Crystal	Space group	Case	Method	Remark	Result	experimental value
Y$_{12}$FeCo$_{4}$Pb	Immm, No. 71	-	r²SCAN	-	formation energy from the elements -0.16 eV/atom	-
MnTiTe$_{2}$	C2/m, No. 12	-	r2SCAN+rVV10	-	mass density 6.27 g/cm^3; E$_{hull}$ (compound itself excluded from the hull) 29 meV atom⁻¹; cohesive energy (E$_{coh}$) 4.02 eV/atom; DOS at E$_{F}$ 0.31 per eV per atom	-
AlGeBi	Pm, No. 6	-	r2SCAN+rVV10	-	formation energy from the elements 0.06 eV/atom	-
AlMo$_{2}$N$_{5}$	P$\bar{1}$, No. 2	-	r²SCAN	-	total magnetic moment per atom 0.00 μB per atom	-
TaMo$_{2}$O$_{6}$	Pna2$_{1}$, No. 33	-	r2SCAN+U	-	computed band gap E$_{g}$ 1.27 eV	-
MgFe$_{10}$V$_{6}$O$_{24}$	C2/m, No. 12	-	r²SCAN	-	mass density 4.86 g/cm^3; E$_{hull}$ (compound itself excluded from the hull) 23 meV atom⁻¹; cohesive energy (E$_{coh}$) 5.61 eV/atom; DOS at E$_{F}$ 0.28 per eV per atom	-
Y$_{4}$MgIrSi$_{2}$	I4/mcm, No. 140	-	r²SCAN	-	formation energy from the elements -0.70 eV/atom	-
SrFe$_{2}$Si$_{2}$	I4/mmm, No. 139	-	r²SCAN	-	mass density 4.91 g/cm^3; cohesive energy (E$_{coh}$) 4.35 eV/atom; DOS at E$_{F}$ 0.415 per eV per atom	-
LiNbO3-type FeInO$_{3}$	-	-	r²SCAN	-	largest altermagnetic splitting between spin-up and spin-down bands 0.30 eV; average AM spin splitting 0.038 eV; E(lowest non-altermagnetic order) − E(lowest altermagnetic order) 62.7 meV per magnetic atom	-
CaZr$_{5}$C$_{3}$	P4/mmm, No. 123	-	r²SCAN	-	maximum on-site magnetic moment 0.20 μ_B; net magnetization 0.00 T; magnitude of the spin polarization at the Fermi level 0.00 %; E(lowest non-FM order) − E(FM) -4 meV per magnetic atom	-
YFeO3	P63cm	-	HSE	-	maximum on-site magnetic moment 3.90 μ_B; net magnetization 0.00 T; E(lowest non-FM order) − E(FM) -123 meV per magnetic atom	YFeO3 (orthoferrite, Pnma): saturation magnetisation 0.0105 T (single crystal)
YMoSe$_{3}$	C2/m, No. 12	-	r2SCAN+rVV10	-	mass density 6.46 g/cm^3; E$_{hull}$ (compound itself excluded from the hull) 79 meV atom⁻¹; cohesive energy (E$_{coh}$) 5.05 eV/atom	-
Se	P4$_{1}$, No. 76	-	r2SCAN+rVV10	-	formation energy from the elements 0.06 eV/atom	Se (amorphous, vitreous): formation enthalpy 5 kJ/mol, or 0.052 eV/atom (298 K)
AgMo$_{3}$O$_{6}$(PO$_{4}$)$_{2}$	P2$_{1}$/m, No. 11	-	r2SCAN+U	-	formation energy from the elements -2.01 eV/atom	-
RuOs2O6	P42/mnm	double counting: following, bands: pbesol, kelvin: 600	PBEsol+DMFT at 600 K with no U on the anions	-	magnetic-ion contribution to the states at the poorer edge of the DMFT gap (0 if there is no gap or a wide band sets it) 0.00 %	-
Y2MgSiO6	P21/c	-	r2SCAN+U	-	formation energy from the elements -3.57 eV/atom	-
Ti$_{2}$Cr$_{2}$AlC$_{3}$ MAX phase	-	-	r²SCAN	-	atomic volume 11.0 Å³/atom	-
TiMoCo$_{2}$Ge$_{2}$(110) surface	I$\bar{4}$2d, No. 122	no spin	r2SCAN+rVV10	-	surface energy γ 2.87 J m⁻²	-
CoIr$_{2}$S$_{5}$	I$\bar{4}$, No. 82	-	r2SCAN+rVV10	the magnetic order is undecided	total magnetic moment per atom 0.15 μB per atom	-
Cs$_{5}$PtAu$_{3}$	P6$_{3}$/mmc, No. 194	-	HSE	-	computed band gap E$_{g}$ 1.58 eV	-
Ba$_{2}$MnF$_{7}$	P$\bar{1}$, No. 2	-	r2SCAN+U	-	atomic volume 15.8 Å³/atom	-
InSe(12$\bar{3}$0) surface	R$\bar{3}$, No. 148	-	r2SCAN+rVV10	may be polar	surface energy γ 0.43 J m⁻²	-
TlAuSe	Cmcm, No. 63	-	optB86b-vdW	-	atomic volume 28.6 Å³/atom	-
NbP$_{2}$Se$_{7}$	C2/m, No. 12	no spin	r2SCAN+rVV10	-	atomic volume 27.6 Å³/atom	-
Co3Ge	P63/mmc	-	r²SCAN	the magnetic order is undecided	maximum on-site magnetic moment 1.56 μ_B; net magnetization 1.13 T; magnitude of the spin polarization at the Fermi level 52 %; E(lowest non-FM order) − E(FM) 1 meV per magnetic atom	-
TaCO$_{4}$	P1, No. 1	-	r2SCAN+rVV10	-	atomic volume 14.3 Å³/atom	-
BaO	F$\bar{4}$3m, No. 216	-	r²SCAN	-	fully quasi-harmonic mean linear thermal expansivity at T = 300 K computed with r2SCAN 4.4 10⁻⁶/K; degree of cancellation of the positive thermal expansivity contribution by negative-γ phonon modes at T = 300 K (r2SCAN meta-GGA) 55 %	BaO (B1, Fm-3m): linear thermal expansion coefficient 17.8 10⁻⁶/K (293 to 1148 K)
Sr3CoNbN4	P212121	-	r²SCAN	-	atomic volume 17.7 Å³/atom	-
SbO$_{2}$	Cc, No. 9	-	r²SCAN	-	modulus of rigidity (G) 20 GPa; Young's modulus 49 GPa	-
CaMg$_{3}$Cd$_{2}$Bi$_{4}$	P2/m, No. 10	-	r2SCAN+rVV10	-	formation energy from the elements -0.37 eV/atom	-
ScAg$_{2}$Sn	Cmcm, No. 63	-	r²SCAN	-	atomic volume 20.5 Å³/atom	-
AuCr$_{2}$SbO$_{4}$	P1, No. 1	-	r2SCAN+U+rVV10	-	atomic volume 13.7 Å³/atom	-